Compound; System; Theory; Remark; Result
α-Ga2O3 (R-3c) with Ge/(Ge+Ga) = 6.25% (2.6×10²¹ cm⁻³); periodic dopants in the neutral charge state, lattice vectors of the r2SCAN-relaxed undoped host, spin-orbit effects omitted; TASK on r²SCAN geometries; the same calculation in HSE06 missed its lab check; "Fermi level position with respect to the valence band edge (E_F − E_v) 5.966 eV; electron conductivity effective mass 0.542 m_0; unscreened free-carrier plasma energy 2.57 eV"
hexagonal GaN (P63mc) with Cl substituting for 2.78% of the N atoms (1.2×10²¹ cm⁻³); periodic dopants in the neutral charge state, lattice vectors of the r2SCAN-relaxed undoped host, spin-orbit effects omitted; HSE06 on r²SCAN geometries; "this method missed its lab check; the Fermi level is uncertain"; "Fermi level position with respect to the valence band edge (E_F − E_v) 4.812 eV; optical band gap widening 1.927 eV"